DFT results

Compound  Functional  Re-O internuclear distance to the outgoing ligand in the undissociated reactant [Å]  Total Wiberg-Mayer bond index to the leaving ligand  Relaxed force constant of the dissociating bond [N/m]  net Bader charge on the leaving group in the reactant [e]  Electronic dissociation energy with fragments kept at their geometries in the reactant [kJ/mol]
gas-phase reaction ReO3(OMe) → ReO3 + OMe  PBE0-D3(BJ)  1.838  0.84  482  -0.44  425
gas-phase reaction ReO3(OiPr) → ReO3 + OiPr  PBE0-D3(BJ)  1.832  0.86  484  -0.42  442